crystal	case	theory	remark	result
interstitially incorporated Mo in amorphous Mo2C	optimized from starting points in the largest free-volume pockets, avg. over sites	r2SCAN meta-GGA	not checked against measurements; a learned potential made the glass	heat of solution relative to bulk Mo 0.99 eV
WS2 multilayer (N = 4) with the atomic-plane sequence AbA CaC AbA BcB	bottom-up stacking notation, uppercase anions	r2SCAN+rVV10	not checked against measurements	layer-layer binding energy per vdW interface 22.20 meV/Å²